Compound & System & Method & Remark & Result \\
\hline
amorphous oxide of Ga and Zn in the atomic ratio 5:1 & Ga atom (bonded to 4 O; 2.58 Å from the defect) at an O vacancy (charge +2; the missing O was bonded to 3 Ga; nearest metals Ga at 2.1 Å, Ga at 2.6 Å, Ga at 2.7 Å, Ga at 2.9 Å and Ga at 3.8 Å) & HSE06 on r2SCAN geometries & such values missed their lab check; a learned potential made the glass; includes a lasting rearrangement of the glass & ⁷¹Ga NMR quadrupolar coupling parameter C_Q -36.1 MHz \\
amorphous oxide of Ga and Zn in the atomic ratio 2:1 & Ga atom (neighbours O at 1.83, 1.83 and 1.86 Å; H at 1.63 Å; nearest metal Zn at 3.07 Å; 1.63 Å from the defect) at interstitial H (charge -1; as H on metal; nearest metals Ga at 1.6 Å, Zn at 1.8 Å, Ga at 3.0 Å, Ga at 3.1 Å and Ga at 3.2 Å) & HSE06 on r2SCAN geometries & such values missed their lab check; a learned potential made the glass; usually not the lowest form at this charge; includes a lasting rearrangement of the glass & ⁷¹Ga NMR quadrupolar coupling parameter C_Q 11.3 MHz; electric field gradient asymmetry parameter 0.79 \\
amorphous oxide of In and Ga in the atomic ratio 1:5 & Ga atom (bonded to 4 O; 3.96 Å from the defect) at an O vacancy (charge 0; the missing O was bonded to 3 Ga; nearest metals Ga at 1.5 Å, Ga at 2.0 Å, Ga at 2.1 Å, In at 3.5 Å and Ga at 3.7 Å) & DFT (r2SCAN) & such values missed their lab check; a learned potential made the glass & ⁷¹Ga NMR quadrupolar coupling parameter C_Q 15.7 MHz; electric field gradient asymmetry parameter 0.71 \\